Computed values

When TaN2 (P-6m2) is calculated with r2SCAN meta-GGA, the crystal density is 11.02 g cm⁻³, the signed distance to the hull of all other phases (positive above) is 563 meV/atom and the N(E_F) is 0.03 per eV per atom.
When a PbSn3Se4(100) slab (Pm-3m) is calculated with r2SCAN+rVV10, the surface energy per unit area is 0.32 J m-2.